Calculated properties

We ran DFT (r2SCAN) on Fe3NiSi (iron nickel silicide) [P213] and found that its log moment slope with log volume is 0.57 and its hydrostatic bulk modulus is 187 GPa.
When the Ta-Nb-Mo-Cr compound TaNbMoCr [F-43m] is calculated with DFT (r2SCAN), the log moment slope with log volume is 6.00 and the hydrostatic bulk modulus is 189 GPa.
When Gd3ZnO [Pm-3m] is calculated with DFT (r2SCAN), the log moment slope with log volume is 0.10 and the hydrostatic bulk modulus is 79.2 GPa.
When Zn2Mn2Nb2O9 (zinc manganese niobium oxide) [P-3c1] is calculated with r2SCAN+U, the log moment slope with log volume is 0.11 and the hydrostatic bulk modulus is 149 GPa.
When the Ni-Pt compound NiPt5 [Cmmm] is calculated with DFT (r2SCAN), the log moment slope with log volume is 1.02 and the hydrostatic bulk modulus is 235 GPa.
We ran r2SCAN+rVV10 on Pt2CrSe6 (platinum chromium selenide) [C2/m] and found that its log moment slope with log volume is 0.45 and its hydrostatic bulk modulus is 44.3 GPa.
We ran DFT (r2SCAN) on the Ti-Ta-Nb compound Ti5Ta2Nb2 [P-1] and found that its log moment slope with log volume is 9.96 and its hydrostatic bulk modulus is 133 GPa.
When FeRh4Ge2 [R-3m] is calculated with DFT (r2SCAN), the log moment slope with log volume is 0.46 and the hydrostatic bulk modulus is 204 GPa.